Simulation summary

## Al8Pt4LiK (space group No. 166)
DFT-r2SCAN results
average surface energy of the equilibrium crystal shape: 0.79 J/m2
Wulff area fraction of the main facet family: 52 %
flatness of the equilibrium crystal shape: 2.42
particle elongation (Gibbs–Wulff construction): 1
Wadell sphericity of the Wulff polyhedron: 0.81
E_form (5 nm NP): -0.707 eV/atom